orthorhombic LaBiO2IBr in Imm2
functional: TASK
CBM effective mass: 0.35 mₑ

trigonal BaIrSbO6 in P312
functional: r2SCAN+D3(BJ)
remark: doubtful
CBM effective mass: 3.36 mₑ

monoclinic Cr2Ag2SbS6 in C2/m
functional: DFT (LDA)
remark: doubtful: the gap is so narrow that the bands may be inverted
CBM effective mass: 0.38 mₑ

orthorhombic BeZnS2 in Pmc21
functional: DFT (LDA)
remark: doubtful
CBM effective mass: 0.40 mₑ

Ge4Se5O3 in P1
functional: DFT-PBEsol
CBM effective mass: 0.28 mₑ

AgHS in Aem2, sheet, 2 layers
functional: HSE06+D3
remark: doubtful
CBM effective mass: 0.81 mₑ

cubic MgBeC in F-43m
functional: DFT-r2SCAN
CBM effective mass: 0.29 mₑ

triclinic ordered Li2CdSiSe0.5S2.5Te in P1
functional: EV93
CBM effective mass: 0.31 mₑ

orthorhombic Zn3SSeTe in Imm2
functional: DFT-PBEsol
CBM effective mass: 0.11 mₑ

triclinic PtTeSe4 in P-1, two-dimensional crystal, 1-layer
functional: r2SCAN+D3(BJ)
remark: doubtful
CBM effective mass: 0.55 mₑ

orthorhombic InGeI3 in Cmcm
functional: DFT (LDA)
remark: doubtful
CBM effective mass: 0.31 mₑ

tetragonal HfGeO4 in P4/nbm
functional: DFT-r2SCAN
CBM effective mass: 1.07 mₑ

In2TeS in R3m, sheet, 2 layers
functional: rVV10
CBM effective mass: 0.15 mₑ

half-Heusler ZrPdGe
functional: LAK
CBM effective mass: 0.76 mₑ

Sc2Zr2O7 in C2/m
functional: rSCAN
CBM effective mass: 0.80 mₑ

ScZrTaO6 in P42nm
functional: HISS+SOC
CBM effective mass: 1.57 mₑ

monoclinic ordered InGaTe0.5S2.5 in Cm
functional: rev-vdW-DF2
CBM effective mass: 0.15 mₑ

cubic LiNbOsSn in F-43m
functional: DFT-HSE06
CBM effective mass: 0.39 mₑ

orthorhombic SrO3 in Aea2
functional: LAK
CBM effective mass: 1.22 mₑ

monoclinic CaCdC4N4S4 in C2
functional: DFT-r2SCAN
remark: doubtful
CBM effective mass: 1.73 mₑ

monoclinic La2BiSn3O6Br3 in Cm
functional: DFT-PBEsol
CBM effective mass: 0.85 mₑ

tetragonal K2CdGeSe4 in I-42m
functional: DFT-r2SCAN
CBM effective mass: 0.49 mₑ

monoclinic CuI2Cl in P21/m
functional: DFT (LDA)
CBM effective mass: 2.29 mₑ

AgCd2BSe4 in I-4
functional: TASK
CBM effective mass: 0.15 mₑ

triclinic InGa2Al3Sb2P4 in P1
functional: DFT-r2SCAN
remark: doubtful
CBM effective mass: 0.28 mₑ

monoclinic Cu2HgSnSe3S in Cm
functional: DFT-HSE06
CBM effective mass: 0.07 mₑ

Ge2Bi2S5 in P-3m1
functional: mTASK
CBM effective mass: 0.26 mₑ

ScAlTa2O8 in Cmmm
functional: DFT-PBEsol
remark: doubtful
CBM effective mass: 1.00 mₑ

SnSSe in C2/c, sheet, 1 layer
functional: HISS
remark: doubtful
CBM effective mass: 0.33 mₑ

anti-K2NiF4-type Ca4Bi2O
functional: DFT-r2SCAN
CBM effective mass: 0.24 mₑ

monoclinic ordered Sn0.5Ge0.5Sb2Te4 in C2/m, two-dimensional crystal, 1-layer
functional: DFT-r2SCAN
CBM effective mass: 0.10 mₑ

monoclinic ordered Ba0.5Sr0.5AgSbSe3 in Pm
functional: DFT-r2SCAN
CBM effective mass: 0.27 mₑ